Calculated properties

CaAl2HfO6 (Imm2), under an applied pressure of 12 GPa
functional: DFT (PBEsol)
volume: 9.4 Å³/atom